{"compound": "Ta5Se8", "space_group": "P6_3/mmc, no. 194", "method": "r2SCAN+rVV10", "modulus of rigidity (G) [GPa]": 62, "Young's modulus E [GPa]": 152}
{"compound": "Hf6CN3", "space_group": "Pm, no. 6", "method": "r2SCAN, intrinsic part, bands filled at 300 K", "unconventional spin Hall conductivity (r²SCAN, spin polarisation along the spin flow) [ħ/e S/cm]": 71, "σ_SH (r2SCAN) [ħ/e S/cm]": -264}